Computed values

- Ca₄Y₃ScTe₈ [R3̄m, no. 166], neutral calcium-on-tellurium antisite (next to 3 Ca, 1 Sc and 2 Y), 32-atom cell: HISS mean density of states in a window of roughly ±0.4 eV centred on EF 0.382 states/eV per atom
- SiGe(110) slab [Fmmm, no. 69], 12.7 Å film, hydrogen-capped: PBEsol E_vac − E_VBM 4.40 eV
- Os₂B₃(101̄0) slab [P6₃/mmc, no. 194], 5.1 Å film: r²SCAN+SOC (remark: doubtful: it includes the strain energy of another functional's geometry) surface energy γ 2.73 J/m^2
- WSi₂C₃(100) slab [Imm2, no. 44], 4.6 Å film: PET-OMat-S (machine-learned potential) surface energy γ 1.79 J/m^2
- cubic CaSiO₃ perovskite, substitutional cobalt on the calcium site, 25% Co: TASK (remark: doubtful: the cell's symmetry or starting geometry may have kept it from a lower structure) largest local spin magnetic moment μ_spin 2.758 μ_B
- RbLiWO₄(100) slab [I4̄, no. 82], 5.8 Å film: r2SCAN E_vac − E_VBM 6.85 eV
- Ga₇AlN₅P₃ [P3m1, no. 156]: HSE06 mean density of states in a window of roughly ±0.4 eV centred on EF 0.026 states/eV per atom
- MnNiSn [F-43m], (110) surface, 4.1 Å film: PBEsol+SOC (remark: doubtful: it includes the strain energy of another functional's geometry) surface energy γ 1.46 J/m^2
- Ba₂SrMgO [P4/mmm, no. 123], neutral oxygen-site vacancy, 30-atom cell, from the pure elements: r2SCAN formation energy E_f 5.99 eV
- beta-Sr2SiO4 [P21/c], Ge substituting for O (site 3 of 4), 1 in 16: LDA (remark: doubtful) calculated max. energy gap near EF 1.349 eV
- Cs₂InCl₅ [I4mm, no. 107]: PET-OMat-S+D3(BJ) (machine-learned potential) V/N 36.2 A^3/atom
- Mg₄HgSeTe₄ [Imm2, no. 44]: PBEsol ΘD (elastic) 172.3 K, mh* (harmonic average over directions) 0.339 m_e
- InGa₂AlAs₄ [Amm2, no. 38], substitutional zinc on the aluminum site, 1 in 4: HSE06 calculated max. energy gap near EF 1.122 eV, calculated E_LUMO − E_HOMO 0.000 eV
- BaGa2Ge2 [P-3m1], (11-20) surface, 10.8 Å film: r2SCAN calculated band gap Eg 0.00 eV
- Ag₂HgI₄(101) slab [I4̄2m, no. 121], 22.6 Å film: HSE12s (remark: doubtful: it includes the strain energy of another functional's geometry) surface energy γ 0.07 J/m^2
- Heusler ZrNi₂Ga(110) slab, 4.3 Å film: r2SCAN work function Φ 3.79 eV